Computed values

- γ-AlTi: DFT (r2SCAN) ρ(300 K) 17 μΩ·cm [lab value: AlTi (phase not stated): resistivity 48.5 μΩ cm (fused sample)]
- rock-salt LuS (Fm-3m): DFT (r2SCAN) ρ(300 K) 27 μΩ·cm